Computed values

HSE06 on r2SCAN geometries gives an H atom (neighbours Zn at 1.67 Å (which has 3 O), Zn at 1.70 Å (3 O); nearest O at 2.47 and 2.49 Å) at an O vacancy holding one H (charge 0; as H on metal; the missing O was bonded to 2 Ga and 2 Zn; nearest metals Zn at 1.7 Å, Zn at 2.0 Å, Ga at 2.2 Å, Ga at 2.4 Å and Zn at 3.4 Å) in amorphous InGaZnO4 (remark: not checked against measurements; a learned potential made the glass; this form is never the stable one in HSE06) an isotropic ¹H hyperfine coupling of 9.3 MHz, a principal ¹H hyperfine value (smallest in size) of 7.9 MHz, a principal ¹H hyperfine value (middle in size) of 8.6 MHz and a principal ¹H hyperfine value (largest in size) of 11.4 MHz. r²SCAN predicts that an H atom (neighbours In at 1.79 Å (which has 5 O), In at 1.98 Å (5 O); nearest O at 2.47 and 2.52 Å) at an O vacancy with one H 3.8 Å away (charge 0; as H on metal; the missing O was bonded to 2 In and 1 Zn; the metals nearest to the vacant site are Zn at 1.6 Å, Ga at 1.8 Å, Zn at 2.2 Å, Zn at 3.1 Å and In at 3.1 Å) in amorphous In-Ga-Zn-O (In:Ga:Zn = 2:1:2) (remark: not checked against measurements; a learned potential made the glass; this form is never the stable one in HSE06) has an isotropic ¹H hyperfine coupling of 10.3 MHz, a principal ¹H hyperfine value (smallest in size) of 9.4 MHz, a principal ¹H hyperfine value (middle in size) of 9.7 MHz and a principal ¹H hyperfine value (largest in size) of 11.9 MHz.